Computed values

O at the Σ17 (410)[001] symmetric tilt grain boundary in fcc Cu, substituting on the most compressed Cu site, one solute atom per 0.79 nm² / r2SCAN (remark: this method missed its lab check) / segregation energy from an interstitial site in bulk Cu (negative if bound): -0.74 eV